{"compound": "VTiO4", "space_group": "Cmmm, orthorhombic", "method": "DFT (PBE)", "D(E) averaged from about 0.4 eV below to about 0.4 eV above EF [states/eV per atom]": 0.433, "degree of spin polarisation around EF [%]": 92.81, "highest spin moment of any atom [Bohr magnetons]": 0.953}
{"compound": "AgZr", "space_group": "R-3m, rhombohedral", "method": "DFT (PBEsol)", "D(E) averaged from about 0.4 eV below to about 0.4 eV above EF [states/eV per atom]": 0.904}
{"compound": "RhCu2Mo", "space_group": "P-6m2, hexagonal", "method": "WC", "D(E) averaged from about 0.4 eV below to about 0.4 eV above EF [states/eV per atom]": 0.837}
{"compound": "ordered Pt2Ge0.5Si0.5", "space_group": "C2/m, monoclinic", "system": "Zn_Si center, 1 out of 4", "method": "PW91", "remark": "doubtful", "D(E) averaged from about 0.4 eV below to about 0.4 eV above EF [states/eV per atom]": 0.333}